- reconstructed bare monoclinic HfO2(001) with 2.8 nm⁻² of O sites then each taken by 2 F, recoil ejection of HfF2 from the surface, 21.6 eV recoil along the outward surface normal applied to HfF2 as a unit, bridging ligands included, 4 Hf-O and 2 F-Hf surface bonds, Hf 1.21 Å beneath the topmost atom, 1.06 nm² supercell, T = 0 K, single MD trajectory: r²SCAN molecular dynamics angle of its flight from the normal (as the HfF2O comes clear) 34 degrees, kinetic energy of its lateral motion (as the HfF2O comes clear) 1.16 eV, kinetic energy of its rotation and vibration (as the HfF2O comes clear) 1.20 eV, kinetic energy of the slab (as the HfF2O comes clear) 2.11 eV, largest displacement in the slab (as the HfF2O comes clear) 2.07 Å
- initially bare Al(111), then modified (added Cl: 4.8 per nm²), recoil ejection of AlCl from the surface, kick along the outward normal to the group fragment of 1 Al and 1 Cl as a whole with ligands that it shared with its neighbours, which has 9 Al-Al and 1 Cl-Al bonds to the surface and whose Al lies 5.60 Å below the highest atom, 0.83 nm² cell at 0 K, one trajectory after a recoil of 5.005 eV: r²SCAN molecular dynamics angle of its flight from the normal (as the Al2Cl4 comes clear) 10 degrees, kinetic energy of its lateral motion (as the Al2Cl4 comes clear) 0.01 eV, kinetic energy of its rotation and vibration (as the Al2Cl4 comes clear) 1.05 eV, kinetic energy of the slab (as the Al2Cl4 comes clear) 0.14 eV, largest displacement in the slab (as the Al2Cl4 comes clear) 0.21 Å
- initially bare amorphous InGaZnO4, then modified (added HCl: 12.0 per nm²), recoil ejection of Ga(OH2) from the surface, kick along the outward normal to the group Ga(OH2) as a whole, which has 4 Ga-O bonds to the surface and whose Ga lies 6.90 Å below the highest atom, 1.16 nm² cell at 0 K, one trajectory after a recoil of 20.41 eV: r²SCAN molecular dynamics (remark: may be off, as the trajectory didn't conserve energy well; a learned potential made the glass) angle of its flight from the normal (as the GaCl(OH)2 comes clear) 9 degrees, kinetic energy of its lateral motion (as the GaCl(OH)2 comes clear) 0.18 eV, kinetic energy of its rotation and vibration (as the GaCl(OH)2 comes clear) 2.35 eV, kinetic energy of the slab (as the GaCl(OH)2 comes clear) 2.61 eV, largest displacement in the slab (as the GaCl(OH)2 comes clear) 5.96 Å